Simulation summary

NiCu3 [R-3m], (0001) in-plane biaxial strain of -1%
functional: DFT (LDA)
density of states within about 0.2 eV of the Fermi energy: 0.475 states/eV per atom
average electron speed at the Fermi level: 5.783 10⁵ m/s
elastic strain energy: 2.884 meV atom⁻¹
average in-plane stress (σxx + σyy)/2 (tensile > 0): -4.602 GPa

PdNiGeSi [P4mm]
functional: DFT (PBE)
density of states within about 0.2 eV of the Fermi energy: 0.298 states/eV per atom

gallium antimonide [Cmcm], pressurized to 2 GPa
functional: DFT (LDA)
density of states within about 0.2 eV of the Fermi energy: 0.344 states/eV per atom
average electron speed at the Fermi level: 10.40 10⁵ m/s
enthalpy difference with respect to the R-3m structure: -204.3 meV atom⁻¹

ZrTi [Pm-3m], at 5 GPa
functional: rSCAN
density of states within about 0.2 eV of the Fermi energy: 1.909 states/eV per atom
average electron speed at the Fermi level: 3.384 10⁵ m/s

Fe2PdNi [Pmm2]
functional: DFT (PBEsol)
density of states within about 0.2 eV of the Fermi energy: 0.900 states/eV per atom
average electron speed at the Fermi level: 3.015 10⁵ m/s
spin polarization near the Fermi level: -66.29 %
highest spin magnetic moment among all atomic sites: 2.758 μ_B

WMo2C3 [P-6m2]
functional: DFT (PBE)
density of states within about 0.2 eV of the Fermi energy: 0.196 states/eV per atom

Ta2NbN3 [P-6]
functional: DFT (r2SCAN)
density of states within about 0.2 eV of the Fermi energy: 0.095 states/eV per atom

BC8 germanium
functional: DFT (PBE)
density of states within about 0.2 eV of the Fermi energy: 0.204 states/eV per atom

In3NPAs [P3m1], +0.75% strain applied along the [0001] axis
functional: DFT (PBE)
density of states within about 0.2 eV of the Fermi energy: 0.130 states/eV per atom
elastic strain energy: 0.359 meV atom⁻¹
stress along the uniaxial loading direction (positive for tension): 0.793 GPa

FeTaSe4, 2D sheet, ε = +3.6% along the shortest lattice translation, zero transverse strain
functional: DFT (PBE)
density of states within about 0.2 eV of the Fermi energy: 0.300 states/eV per atom
elastic strain energy: 11.29 meV atom⁻¹
uniaxial membrane stress (negative in compression): 3.018 N/m

Fe2CoNi [P2/m], +2% strain applied along the [010] axis
functional: DFT (LDA)
density of states within about 0.2 eV of the Fermi energy: 0.932 states/eV per atom
average electron speed at the Fermi level: 2.840 10⁵ m/s
spin polarization near the Fermi level: -66.32 %
highest spin magnetic moment among all atomic sites: 2.675 μ_B

LaNi2Ge2 [I4/mmm], using the LaNi2P2 cell parameters
functional: r2SCAN+rVV10
density of states within about 0.2 eV of the Fermi energy: 0.743 states/eV per atom